{"formula": "theta-Al2O3", "case": "magnesium dopant on an aluminum site, charge +1, spin 1, on the Al site with 6 O at a mean 1.93 Å, about Cs symmetry, nucleus: Mg with 6 O at 1.94 to 2.12 Å, part of the defect, 2.11 Å from the atom with the most spin", "xc": "DFT-HSE06", "remark": "the isotropic part lacks core polarization", "²⁵Mg isotropic hyperfine coupling constant [MHz]": 1.87, "anisotropic ²⁵Mg hyperfine coupling constant b (A∥ = a + 2b) [MHz]": 0.12}
{"formula": "periclase (MgO)", "case": "scandium dopant on a magnesium site next to a gallium dopant on a magnesium site, charge -1, spin 1/2, about C2v symmetry, nucleus: Mg with 6 O at 2.09 to 2.16 Å, 2.88 Å from the atom with the most spin, mean of 4 alike", "xc": "r²SCAN on HSE06 geometries", "remark": "the isotropic part lacks core polarization", "²⁵Mg isotropic hyperfine coupling constant [MHz]": -1.55, "anisotropic ²⁵Mg hyperfine coupling constant b (A∥ = a + 2b) [MHz]": -0.49}